{"formula": "GeSnO₄", "sg": "F4̄3m, No. 216", "xc": "PBE", "electron effective mass [m₀]": 0.28}
{"formula": "BiSb5Te9", "case": "sheet, +1% uniaxial strain along a shortest lattice vector", "xc": "PBE", "electron effective mass [m₀]": 0.09}
{"formula": "Cs3TaO8", "sg": "I-42m", "xc": "r2SCAN", "electron effective mass [m₀]": 1.17}
{"formula": "GeBi₄Te₇", "sg": "P3̄m1, No. 164", "observed": "electron mass = 0.27 m_e (298 K, conductivity mass, strongly degenerate n-type, plasma-edge reflectivity)", "xc": "rev-vdW-DF2", "electron effective mass [m₀]": 0.11}
{"formula": "Al₂NCl", "sg": "Pmn2₁, No. 31", "xc": "LDA", "electron effective mass [m₀]": 0.27}
{"formula": "Mo₃WSe₂Te₆", "sg": "P3m1, No. 156", "xc": "vdW-DF-C09", "remark": "doubtful", "electron effective mass [m₀]": 0.86}
{"formula": "hafnium zirconate", "sg": "I4₁/a, No. 88", "xc": "PBE", "electron effective mass [m₀]": 0.84}
{"formula": "Li2HfWO6", "sg": "R3", "case": "-3% uniaxial strain along [0001]", "xc": "PW91", "remark": "doubtful", "electron effective mass [m₀]": 1.19}